Computed values

| Compound | Space group | System | Method | Remark | Result | observed |
|---|---|---|---|---|---|---|
| Au3Ag4Ni2In3 | P3m1 | - | GGA-PBEsol | - | DOS within ~0.4 eV of E_F 0.503 states/eV per atom | - |
| Sc5RhPd4 | P4/mmm | +1% biaxial strain in the (100) plane | GGA-PBEsol | - | cell volume per atom 17 Å³/atom | - |
| Pb7STe6 | C2/m | -0.5% biaxial strain in the (001) plane | r²SCAN | - | maximum first-shell bond length around sulfur 3.063 Å; strain perpendicular to the (001) plane 0.358 % | - |
| tristrontium dibismuthide | R-3 | - | MS1 | doubtful: it includes the strain energy of another functional's geometry | formation energy per atom -0.9 eV atom⁻¹ | - |
| Chevrel-phase Mo3S4 | - | +4.5% shear strain between [11-20] and [0001] | HSE06 | - | calculated E_gap 0.0 eV | unstrained Mo3S4 (Mo6PbS8 type, R-3): band gap 0 eV (a metal, no gap) |
| Au2CuSb | P4/mmm | - | GGA-PBEsol | - | formation energy per atom 0.1 eV atom⁻¹ | - |
| MnCoF6 | R-3 | - | GGA-PBEsol | - | incompressibility 40 GPa | - |
| Co2PtGaGe | Amm2 | at 6 GPa | MS-PBEl | - | DOS within ~0.4 eV of E_F 0.632 states/eV per atom; largest local spin magnetic moment μ_spin 1.701 Bohr magnetons | - |
| MgPd5Sn | P4/mmm | - | PET-OMat-S (machine-learned potential) | - | incompressibility 119 GPa | - |
| Sr3Ta2TiO9 | P-3m1 | - | r²SCAN+D3(BJ) | - | formation energy per atom -3.3 eV atom⁻¹ | - |
| MgLa2FeS6 | R-3 | - | GGA-PBEsol | - | net magnetization 0.2 μB per atom | - |
| In4Al3N4Sb3 | R3m | - | PET-OMAD-S (machine-learned potential) | without LO-TO splitting | highest phonon wavenumber at q = 0 (without LO–TO splitting) 727 cm^-1 | - |
| MoMnAs | P4/nmm | - | EV93 | - | DOS within ~0.4 eV of E_F 0.656 states/eV per atom; largest local spin magnetic moment μ_spin 3.212 Bohr magnetons | - |
| palladium silicide | Fm-3m | - | GGA-PBEsol | - | incompressibility 183 GPa | - |
| YCr2AlO6 | R3 | - | MACE-MPA-0+D3(BJ) (machine-learned potential) | - | C44 91.29 GPa; VRH Poisson's ratio 0.313; longitudinal wave speed c_L in a polycrystal 7.964 km s⁻¹; transverse wave speed c_T in a polycrystalline solid 4.158 km s⁻¹; Debye temperature from elastic constants 629.0 K | - |
| LaBiIn2O6 | Pmn21 | +1% biaxial strain in the (010) plane | GGA-PBEsol | - | cell volume per atom 14 Å³/atom | - |